amorphous SiO2 with 4.1 OH per nm², band of the Si-O stretch of OH bonded to Si (3 modes per cell) at the reacting site before the step O-H* + Si(nPr)(OMe)3 → O-Si(nPr)(OMe)2* + MeOH, 1.5 nm² cell by rev-vdW-DF2 (remark: not checked against measurements; one small patch, and a learned potential made the glass; less sure, as it couples to atoms that were held) => infrared intensity (per cell, field normal to the surface) 98 km/mol
β-Si3N4(0001) with 6.0 NH2 and 6.0 NH per nm², band of the scissor of NH2 bonded to Si (3 modes per cell) at the reacting site before the step N-H* + RuCp2 → N-Ru(C5H5)* + CpH, 1.5 nm² cell by rev-vdW-DF2 (remark: not checked against measurements) => infrared intensity (per cell, field normal to the surface) 87 km/mol
amorphous InGaZnO4 slab bearing 6.9 OH per square nanometer of surface, band of the bend of OH bonded to Ga and In (the highest in wavenumber of 4 such; one mode per cell) at the reacting site before the step O-H* + MoO2Cl2 → O-MoO2Cl* + HCl, 1.2 nm² surface cell by rev-vdW-DF2 (remark: not checked against measurements; one small patch, and a learned potential made the glass) => infrared intensity (per cell, field normal to the surface) 4.8 km/mol
otherwise H-passivated (110) surface of Si, band of the umbrella of GeH3 bonded to Ge (one mode per cell) at the reacting site after the step GeH4(g) → GeH3* + H* (at two bonded surface atoms (bare Ge and bare Ge)), 1.3 nm² surface cell by DFT-PBEsol (remark: not checked against measurements; the product may have lower forms) => infrared intensity (per cell, field normal to the surface) 75 km/mol
hydroxyl-covered monoclinic HfO2(001) with 7.6 bridged OH groups per nm², band of the antisymmetric Hf-O stretch of O bonded to three Hf (mixed with the antisymmetric Hf-O stretch of O bonded to two Hf; the highest in wavenumber of 3 such; one mode per cell) at the reacting site after the step O-H* + (O)2HfCl2* → (O)3HfCl* + HCl (earlier: HfCl4 binds at O-H and loses Cl as HCl, then the grafted group loses Cl as HCl to another O-H; one surface proton had also moved), 1.1 nm² surface cell by rev-vdW-DF2 (remark: not checked against measurements; the product may have lower forms) => infrared intensity (per cell, field normal to the surface) 110 km/mol